Task: estimate the PBEsol+DMFT result for PdP2 (space group C2/c, #15) (-0.8% uniaxial strain along [001]).
Answer: largest paramagnetic-state d-shell local moment at long times 0.015 Bohr magnetons and largest instantaneous d-shell magnetic moment 0.770 Bohr magnetons

Q: What does PBEsol+DMFT give for LaPd2In (space group R-3m, #166)?
A: The largest paramagnetic-state d-shell local moment at long times is 0.009 Bohr magnetons, the largest instantaneous d-shell magnetic moment is 0.699 Bohr magnetons and the QP mass enhancement is 1.009.

Q: What does PBEsol+DMFT give for LaCo2PtAl2 (space group Cccm, #66)?
A: The largest paramagnetic-state d-shell local moment at long times is 0.322 Bohr magnetons, the largest instantaneous d-shell magnetic moment is 1.446 Bohr magnetons and the QP mass enhancement is 1.440.

Task: estimate the PBEsol+DMFT result for Ag2Pd2SnSb (space group P4mm, #99).
Answer: largest paramagnetic-state d-shell local moment at long times 0.013 Bohr magnetons, largest instantaneous d-shell magnetic moment 0.676 Bohr magnetons and QP mass enhancement 1.005

Task: estimate the PBEsol+DMFT result for CaCo2SiSb (space group I4mm, #107) (-1.2% biaxial strain in the (001) plane).
Answer: largest paramagnetic-state d-shell local moment at long times 0.155 Bohr magnetons, largest instantaneous d-shell magnetic moment 1.366 Bohr magnetons and QP mass enhancement 1.336

Task: estimate the PBEsol+DMFT result for Nb2CSb MAX phase.
Answer: largest paramagnetic-state d-shell local moment at long times 0.078 Bohr magnetons, largest instantaneous d-shell magnetic moment 1.703 Bohr magnetons and QP mass enhancement 1.081

Task: estimate the PBEsol+DMFT result for HfFeCoGa (space group F-43m, #216).
Answer: largest paramagnetic-state d-shell local moment at long times 0.149 Bohr magnetons, largest instantaneous d-shell magnetic moment 1.657 Bohr magnetons and QP mass enhancement 1.461

Task: estimate the PBEsol+DMFT result for Ca2PdNiZn (space group Imm2, #44) (at 5 GPa).
Answer: largest paramagnetic-state d-shell local moment at long times 0.031 Bohr magnetons, largest instantaneous d-shell magnetic moment 0.846 Bohr magnetons and QP mass enhancement 1.060

Q: What does PBEsol+DMFT give for FeCo4Mn (space group P6/mmm, #191) (-1.2% uniaxial strain along [0001])?
A: The largest paramagnetic-state d-shell local moment at long times is 1.508 Bohr magnetons, the largest instantaneous d-shell magnetic moment is 2.574 Bohr magnetons and the QP mass enhancement is 2.062.

Task: estimate the PBEsol+DMFT result for HfTi3S3Se5 (space group Pm).
Answer: largest paramagnetic-state d-shell local moment at long times 0.055 Bohr magnetons, largest instantaneous d-shell magnetic moment 1.461 Bohr magnetons and QP mass enhancement 1.090

Task: estimate the PBEsol+DMFT result for LiBa2CuO4 (space group P4/mmm, #123).
Answer: largest paramagnetic-state d-shell local moment at long times 0.000 Bohr magnetons and largest instantaneous d-shell magnetic moment 0.801 Bohr magnetons

Task: estimate the PBEsol+DMFT result for B1-MoN (space group Fm-3m, #225).
Answer: largest paramagnetic-state d-shell local moment at long times 0.221 Bohr magnetons, largest instantaneous d-shell magnetic moment 1.711 Bohr magnetons and QP mass enhancement 1.229

Q: What does PBEsol+DMFT give for Zr2TiCu (space group P4/mmm, #123)?
A: The largest paramagnetic-state d-shell local moment at long times is 0.103 Bohr magnetons, the largest instantaneous d-shell magnetic moment is 1.640 Bohr magnetons and the QP mass enhancement is 1.045.

Q: What does PBEsol+DMFT give for Rh2CuAl3 (space group P4/mmm, #123)?
A: The largest paramagnetic-state d-shell local moment at long times is 0.044 Bohr magnetons, the largest instantaneous d-shell magnetic moment is 1.106 Bohr magnetons and the QP mass enhancement is 1.054.

Task: estimate the PBEsol+DMFT result for Ti3Se5S (space group P31m, #157).
Answer: largest paramagnetic-state d-shell local moment at long times 0.056 Bohr magnetons, largest instantaneous d-shell magnetic moment 1.466 Bohr magnetons and QP mass enhancement 1.094

Task: estimate the PBEsol+DMFT result for Fe5Ru (space group C2/m, #12).
Answer: largest paramagnetic-state d-shell local moment at long times 2.094 Bohr magnetons and largest instantaneous d-shell magnetic moment 2.512 Bohr magnetons

Task: estimate the PBEsol+DMFT result for Y2Fe2Ga (space group Immm, #71) (on the lattice of Y2Ru2Ga).
Answer: largest paramagnetic-state d-shell local moment at long times 1.325 Bohr magnetons, largest instantaneous d-shell magnetic moment 2.161 Bohr magnetons and QP mass enhancement 2.649

Q: What does PBEsol+DMFT give for ZrRu2Si (space group Fm-3m, #225) (at 1.5 GPa)?
A: The largest paramagnetic-state d-shell local moment at long times is 0.000 Bohr magnetons and the largest instantaneous d-shell magnetic moment is 1.435 Bohr magnetons.

Task: estimate the PBEsol+DMFT result for Sr2NbSnO6 (space group I4/m, #87).
Answer: largest paramagnetic-state d-shell local moment at long times 0.606 Bohr magnetons, largest instantaneous d-shell magnetic moment 1.465 Bohr magnetons and QP mass enhancement 1.956

Task: estimate the PBEsol+DMFT result for CaRhN (space group P4/mmm, #123).
Answer: largest paramagnetic-state d-shell local moment at long times 0.067 Bohr magnetons, largest instantaneous d-shell magnetic moment 1.228 Bohr magnetons and QP mass enhancement 1.116

Task: estimate the PBEsol+DMFT result for LaScPd2 (space group P4/mmm, #123).
Answer: largest paramagnetic-state d-shell local moment at long times 0.018 Bohr magnetons, largest instantaneous d-shell magnetic moment 0.729 Bohr magnetons and QP mass enhancement 1.005

Task: estimate the PBEsol+DMFT result for MnFe2ZnN (space group P4/mmm, #123) (+2% biaxial strain in the (110) plane, other dimensions held).
Answer: largest paramagnetic-state d-shell local moment at long times 3.170 Bohr magnetons and largest instantaneous d-shell magnetic moment 3.407 Bohr magnetons

Q: What does PBEsol+DMFT give for HfTiVN3 (space group P3m1, #156)?
A: The largest paramagnetic-state d-shell local moment at long times is 1.596 Bohr magnetons, the largest instantaneous d-shell magnetic moment is 2.259 Bohr magnetons and the QP mass enhancement is 3.436.

Q: What does PBEsol+DMFT give for La3YCo4 (space group Imm2, #44)?
A: The largest paramagnetic-state d-shell local moment at long times is 0.520 Bohr magnetons, the largest instantaneous d-shell magnetic moment is 1.509 Bohr magnetons and the QP mass enhancement is 1.920.

Q: What does PBEsol+DMFT give for ZnTiO3 (space group P-1, #2) (-1% biaxial strain in the (001) plane)?
A: The largest paramagnetic-state d-shell local moment at long times is 0.049 Bohr magnetons and the largest instantaneous d-shell magnetic moment is 1.196 Bohr magnetons.

Task: estimate the PBEsol+DMFT result for TiMnTe4 (space group P-3m1, #164) (+1.5% shear strain between [11-20] and [0001]).
Answer: largest paramagnetic-state d-shell local moment at long times 3.089 Bohr magnetons and largest instantaneous d-shell magnetic moment 3.323 Bohr magnetons

Task: estimate the PBEsol+DMFT result for K2TlVSe4 (space group I-42m) (-2% uniaxial strain along [001]).
Answer: largest paramagnetic-state d-shell local moment at long times 0.000 Bohr magnetons and largest instantaneous d-shell magnetic moment 1.739 Bohr magnetons

Task: estimate the PBEsol+DMFT result for Ti6AgSn (space group P-6m2, #187).
Answer: largest paramagnetic-state d-shell local moment at long times 0.330 Bohr magnetons, largest instantaneous d-shell magnetic moment 1.714 Bohr magnetons and QP mass enhancement 1.334

Task: estimate the PBEsol+DMFT result for RuPdO2 (space group R-3m, #166).
Answer: largest paramagnetic-state d-shell local moment at long times 0.412 Bohr magnetons, largest instantaneous d-shell magnetic moment 1.502 Bohr magnetons and QP mass enhancement 1.503

Q: What does PBEsol+DMFT give for Ba2RuH6 (space group Fm-3m)?
A: The largest paramagnetic-state d-shell local moment at long times is 0.037 Bohr magnetons and the largest instantaneous d-shell magnetic moment is 1.190 Bohr magnetons.

Q: What does PBEsol+DMFT give for VMo2CrO6 (space group R3, #146) (at 4 GPa)?
A: The largest paramagnetic-state d-shell local moment at long times is 0.402 Bohr magnetons, the largest instantaneous d-shell magnetic moment is 1.839 Bohr magnetons and the QP mass enhancement is 1.437.

Q: What does PBEsol+DMFT give for LiTaRuSn (space group F-43m, #216)?
A: The largest paramagnetic-state d-shell local moment at long times is 0.000 Bohr magnetons and the largest instantaneous d-shell magnetic moment is 1.460 Bohr magnetons.